DFT results

rhombohedral Ti₃V₃MoFe (space group R-3, rhombohedral), SL with (m, n) = (2, 2) by r2SCAN => density 6.487 g/cm³, mean distance to the nearest neighbour 2.408 Å, lattice constant a 7.018 Å, lattice constant c 16.14 Å, mean distance from V to its 14 nearest neighbours 2.816 Å, mean distance from Ti to its 14 nearest neighbours 2.842 Å
Pt3PdCoNiGe6 (space group Pm) by r2SCAN => density 11.56 g/cm³, mean distance to the nearest neighbour 2.459 Å, lattice constant a 5.012 Å, lattice constant b 3.432 Å, lattice constant c 10.40 Å, β of the conventional cell 90.11 °
tetragonal Lu₆InPbC₂ (space group P4/mmm, tetragonal), SL with (m, n) = (1, 1) by r2SCAN => density 10.73 g/cm³, mean distance to the nearest neighbour 2.573 Å, lattice constant a 4.762 Å, lattice constant c 9.524 Å, mean distance from Pb to its 12 nearest neighbours 3.389 Å, mean distance from In to its 12 nearest neighbours 3.346 Å
tetragonal NiPtZn₆ (space group P4/nmm, tetragonal), SL with (m, n) = (2, 2) by r2SCAN => density 10.07 g/cm³, mean distance to the nearest neighbour 2.611 Å, lattice constant a 3.692 Å, lattice constant c 15.64 Å, mean distance from Ni to its 12 nearest neighbours 2.625 Å, mean distance from Pt to its 12 nearest neighbours 2.702 Å
rhombohedral Ti₂Co₃Ir₃ (space group R-3m, rhombohedral), SL with (m, n) = (1, 1) by r2SCAN (remark: doubtful: a missing or small moment may come from starting with too little spin, or none) => density 13.63 g/cm³, mean distance to the nearest neighbour 2.617 Å, lattice constant a 5.305 Å, lattice constant c 12.73 Å, mean distance from Co to its 12 nearest neighbours 2.635 Å, mean distance from Ir to its 12 nearest neighbours 2.635 Å
Co2SiGe (space group Pm), 4 + 4 superlattice by r2SCAN => density 7.413 g/cm³, mean distance to the nearest neighbour 2.320 Å, lattice constant a 4.845 Å, lattice constant b 3.670 Å, lattice constant c 11.21 Å, β of the conventional cell 100.6 °
HfTiRhAu3 (space group P4mm), 1 + 1 superlattice by r2SCAN => density 15.00 g/cm³, mean distance to the nearest neighbour 2.773 Å, lattice constant a 3.435 Å, lattice constant c 8.635 Å, mean distance from Hf to its 10 nearest neighbours 2.845 Å, mean distance from Ti to its 10 nearest neighbours 2.811 Å
Co4NiPt (space group P21/m), 4 + 4 superlattice by PBEsol => density 12.01 g/cm³, mean distance to the nearest neighbour 2.432 Å, lattice constant a 7.545 Å, lattice constant b 3.560 Å, lattice constant c 10.08 Å, β of the conventional cell 90.03 °
monoclinic Th₂SnPbS₆ (space group Pm, monoclinic), SL with (m, n) = (1, 1) by HSE06 => density 6.437 g/cm³, mean distance to the nearest neighbour 2.771 Å, lattice constant a 8.073 Å, lattice constant b 3.997 Å, lattice constant c 8.536 Å, β of the conventional cell 113.1 °
orthorhombic YSeS (space group Pmmn, orthorhombic), SL with (m, n) = (2, 2) by r2SCAN => density 4.554 g/cm³, mean distance to the nearest neighbour 2.541 Å, lattice constant a 5.559 Å, lattice constant b 13.06 Å, lattice constant c 8.034 Å, mean distance from Se to its nearest neighbour 2.576 Å
CeSnO4 (space group R-3m), 1 + 1 superlattice by HSE06 => density 7.457 g/cm³, mean distance to the nearest neighbour 2.226 Å, lattice constant a 3.687 Å, lattice constant c 18.32 Å, mean distance from Ce to its 8 nearest neighbours 2.315 Å, mean distance from Sn to its 8 nearest neighbours 2.224 Å
cubic AuSn₂ (space group Fm-3m, cubic) by PBEsol => density 9.689 g/cm³, mean distance to the nearest neighbour 2.892 Å, lattice constant a 6.678 Å, mean distance from Sn to its 4 nearest neighbours 2.892 Å; vs experimental value: AuSn2 (Pbca): density = 10.168 g/cm³ (296.9 K, specific gravity of alloy at this composition)